Calculated properties

| Crystal | Space group | System | Functional | Remark | E_f [eV] |
|---|---|---|---|---|---|
| NiAl₇ | P1̄ | neutral missing Al atom (v_{Al}) (next to 11 Al and 1 Ni), 32-atom supercell, Al-rich conditions | PBE | doubtful: it includes the strain energy of another functional's geometry | 0.46 |
| CsOs₂O₆ | Fd3̄m | neutral native Cs interstitial (Csᵢ), 36-atom simulation cell, with respect to the elemental phases | r2SCAN | doubtful: it includes the strain energy of another functional's geometry | 0.53 |
| In2GaSbAs2 | P3m1 | neutral As interstitial, 36-atom cell, from the pure elements | PBE | - | 2.23 |
| Pb₃SSeTe | P3m1 | neutral S-on-Se antisite (S_{Se}), 24-atom simulation cell, with respect to the elemental phases | PBE | - | 0.11 |
| half-Heusler HfPdSn | F4̄3m | neutral missing Sn atom (v_{Sn}), 24-atom simulation cell, with respect to the elemental phases | LDA | - | 4.50 |
| Mg2NCl | R-3m | neutral Mg interstitial, 28-atom cell, from the pure elements | SevenNet-0 (machine-learned potential) | - | 2.83 |
| MgCd₄ZnSe₆ | Cm | neutral missing Se atom (v_{Se}) (site 5 of 6), 36-atom simulation cell, with respect to the elemental phases | r2SCAN | - | 2.76 |
| α-YAl₃ | - | neutral missing Y atom (v_{Y}), 24-atom supercell, Al-rich conditions | PET-OMat-S (machine-learned potential) | - | 1.21 |
| Cu₂InGaO₄ | Pmma | neutral missing O atom (v_{O}) (next to 1 Cu, 2 Ga and 1 In), 32-atom simulation cell, with respect to the elemental phases | LDA | doubtful: it includes the strain energy of another functional's geometry | 4.02 |
| Nb₂MoN₃ | P6̄m2 | neutral Nb-on-Mo antisite (Nb_{Mo}), 24-atom simulation cell, with respect to the elemental phases | LDA | doubtful: it includes the strain energy of another functional's geometry | -2.10 |
| AgSn2 | Fm-3m | neutral Sn interstitial, 24-atom cell, Ag-rich | PBE | - | 0.89 |
| W2Mo2S5Se3 | P3m1 | neutral Se-on-S antisite (site 3 of 5), 36-atom cell, from the pure elements | r2SCAN+D3(BJ) | - | 0.51 |